Computed values

Task: estimate the GFN1-xTB (tight binding) result for 14H-SiC (P3m1) (-0.8% uniaxial strain along [1-100]).
Answer: hole mass (harmonic mean over directions) 1.185 m_e
In experiments on unstrained SiC (phase not stated), the hole mass is 1 m_e (mean value).